When a dilute Si impurity in tetragonal V₃B₂ (vanadium boride) (space group #127) is calculated with r2SCAN (remark: it replaces B), the dissolution energy at saturation is 1.38 eV and the volume change of the host lattice is 8.3 Å³ per solute atom.
We ran r2SCAN on a dilute Zr impurity in cubic AlTi₃N₄ (aluminum titanium nitride) (space group #221) (remark: it replaces Al) and found that its dissolution energy at saturation is -2.01 eV and its volume change of the host lattice is 5.8 Å³ per solute atom.
We ran r2SCAN on a dilute Si solute in BaIn4 (space group I4/mmm) (remark: it replaces In) and found that its dissolution energy at saturation is 0.51 eV and its volume change of the host lattice is -11.5 Å³ per solute atom.
When a dilute P impurity in monoclinic ordered TiGe₀.₂₅Si₀.₇₅ (space group #11) is calculated with r2SCAN (remark: it replaces Ge), the dissolution energy at saturation is 0.44 eV and the volume change of the host lattice is -4.7 Å³ per solute atom.
When a dilute Ca_{W} center in orthorhombic W₂C is calculated with r2SCAN, the dissolution energy at saturation is 1.34 eV and the volume change of the host lattice is 6.3 Å³ per solute atom.
We ran r2SCAN on a dilute Co solute in Ti4CN3 (space group Pm-3m) (remark: it replaces Ti) and found that its dissolution energy at saturation is 1.71 eV, its volume change of the host lattice is -0.4 Å³ per solute atom and its impurity moment μ_imp is 2.0 Bohr magnetons.
We ran r2SCAN on a dilute Sn solute in SrAg4Sb2 (space group R-3m) (remark: it replaces Sb) and found that its dissolution energy at saturation is 0.49 eV and its volume change of the host lattice is 0.6 Å³ per solute atom.
We ran r2SCAN on a dilute Mn solute in WRu3 (space group P-6m2) (remark: it replaces W) and found that its dissolution energy at saturation is 0.13 eV, its volume change of the host lattice is -3.4 Å³ per solute atom and its impurity moment μ_imp is 2.9 Bohr magnetons.
When a dilute Cu impurity in L12 FePt₃ is calculated with r2SCAN (remark: it replaces Fe), the dissolution energy at saturation is 0.06 eV and the volume change of the host lattice is -1.1 Å³ per solute atom.
We ran r2SCAN on a dilute Al impurity in hexagonal Co₃Ru intermetallic (space group #187) (remark: it replaces Ru) and found that its dissolution energy at saturation is 0.12 eV and its volume change of the host lattice is -0.3 Å³ per solute atom.
We ran r2SCAN on a dilute Mn impurity in A15 Nb₃Al (space group #223) (remark: it replaces Al) and found that its dissolution energy at saturation is -0.37 eV, its volume change of the host lattice is -1.7 Å³ per solute atom and its impurity moment μ_imp is 3.1 Bohr magnetons.
When a dilute Ag impurity in β-NiAl is calculated with r2SCAN (remark: it replaces Al), the dissolution energy at saturation is 0.82 eV and the volume change of the host lattice is 4.5 Å³ per solute atom.
We ran r2SCAN on a dilute P impurity in orthorhombic ordered TiGe₀.₅Si₁.₅ (space group #59) (remark: it replaces Ge) and found that its dissolution energy at saturation is 0.70 eV and its volume change of the host lattice is -3.7 Å³ per solute atom.
We ran r2SCAN on a dilute Bi impurity in cubic Li₁₅Pd₄ intermetallic (space group #220) (remark: it replaces Pd) and found that its dissolution energy at saturation is 0.50 eV and its volume change of the host lattice is 18.7 Å³ per solute atom.
When a dilute Hf impurity in orthorhombic SrRuO₃ is calculated with r2SCAN (remark: it replaces Ru), the dissolution energy at saturation is 0.02 eV and the volume change of the host lattice is 7.3 Å³ per solute atom.
We ran r2SCAN on a dilute Cr impurity in MAX-phase Ti₂AlN (remark: it replaces Al) and found that its dissolution energy at saturation is 0.68 eV, its volume change of the host lattice is 0.7 Å³ per solute atom and its impurity moment μ_imp is 3.2 Bohr magnetons.
We ran r2SCAN on a dilute Ga impurity in tetragonal Fe₇Al intermetallic (space group #139) (remark: it replaces Al) and found that its dissolution energy at saturation is -0.02 eV, its volume change of the host lattice is 0.1 Å³ per solute atom and its impurity moment μ_imp is -0.1 Bohr magnetons.
We ran r2SCAN on a dilute Cu impurity in ThCr2Si2-type BaRu₂As₂ (remark: it replaces Ru) and found that its dissolution energy at saturation is 0.41 eV and its volume change of the host lattice is -2.8 Å³ per solute atom.
We ran r2SCAN on a dilute P impurity in cementite-type Pd₃Si (remark: it replaces Si) and found that its dissolution energy at saturation is -0.01 eV and its volume change of the host lattice is 0.6 Å³ per solute atom.
When a dilute As impurity in theta-CuAl₂ is calculated with r2SCAN (remark: it replaces Al), the dissolution energy at saturation is 1.74 eV, the volume change of the host lattice is 2.7 Å³ per solute atom and the strongest solute–vacancy binding energy among neighboring sites is 0.31 eV.
When a dilute V impurity in cubic LaIrSi (lanthanum iridium silicide) (space group #198) is calculated with r2SCAN (remark: it replaces Si), the dissolution energy at saturation is 1.28 eV, the volume change of the host lattice is 4.6 Å³ per solute atom and the impurity moment μ_imp is 0.9 Bohr magnetons.
When a dilute Si impurity in cubic TiW₇ intermetallic (space group #229) is calculated with r2SCAN (remark: it replaces W), the dissolution energy at saturation is 1.93 eV and the volume change of the host lattice is -2.4 Å³ per solute atom.
We ran r2SCAN on a dilute In solute in hexagonal ZrP (space group P63/mmc) (remark: it replaces P) and found that its dissolution energy at saturation is 1.03 eV and its volume change of the host lattice is 10.2 Å³ per solute atom.
When a dilute V solute on Ti's site in rock-salt TiN (space group Fm-3m) is calculated with r2SCAN, the dissolution energy at saturation is 0.16 eV, the volume change of the host lattice is -0.8 Å³ per solute atom and the impurity moment μ_imp is 1.4 Bohr magnetons.
We ran r2SCAN on a dilute Ag impurity in Heusler Co₂FeGe (remark: it replaces Fe) and found that its dissolution energy at saturation is 1.33 eV and its volume change of the host lattice is 2.3 Å³ per solute atom.
When a dilute Nb solute on Ti's site in rock-salt TiC (space group Fm-3m) is calculated with r2SCAN, the dissolution energy at saturation is -0.11 eV and the volume change of the host lattice is 2.4 Å³ per solute atom.
When a dilute S impurity in Cr23C6-type Co₂₃B₆ is calculated with r2SCAN (remark: it replaces B), the dissolution energy at saturation is 0.96 eV and the volume change of the host lattice is 6.8 Å³ per solute atom.
We ran r2SCAN on a dilute As solute in Ni3Si (space group Pm-3m) (remark: it replaces Si) and found that its dissolution energy at saturation is 0.21 eV and its volume change of the host lattice is 3.0 Å³ per solute atom.
We ran r2SCAN on a dilute Ge impurity in D019 Co₃Pt (remark: it replaces Co) and found that its dissolution energy at saturation is 0.55 eV and its volume change of the host lattice is 3.7 Å³ per solute atom.
When a dilute La impurity in cubic Ti₇TaC₈ (titanium tantalum carbide) (space group #225) is calculated with r2SCAN (remark: it replaces Ti), the dissolution energy at saturation is 5.56 eV and the volume change of the host lattice is 17.7 Å³ per solute atom.
When a dilute Ru solute in Mn2Co2Al7 (space group C2/m) is calculated with r2SCAN (remark: it replaces Co), the dissolution energy at saturation is 0.31 eV, the volume change of the host lattice is 4.9 Å³ per solute atom and the impurity moment μ_imp is 0.1 Bohr magnetons.
When a dilute Si impurity in L12 Cu₃Al is calculated with r2SCAN (remark: it replaces Al), the dissolution energy at saturation is 0.15 eV and the volume change of the host lattice is -2.1 Å³ per solute atom.